Computed values

A freestanding 1.19-nm-thick (0001)-oriented thin film of hexagonal Co (cobalt) [P63/mmc, No. 194] (6 atomic layers thick, top surface covered by an ordered fluorine overlayer at 9.6 atoms nm⁻², T = 300 K, current ∥ [1-100]) was studied in RPBE on rescaled PBEsol geometries (remark: not checked against measurements), where its ballistic Landauer conductance per unit width at μ − EF = -0.2 eV equals 14.2 G₀/nm, its ballistic Landauer conductance per unit width at μ − EF = -0.1 eV equals 13.8 G₀/nm, its ballistic Landauer conductance per unit width at μ − EF = +0.1 eV equals 15.5 G₀/nm and its ballistic Landauer conductance per unit width at μ − EF = +0.2 eV equals 16.7 G₀/nm.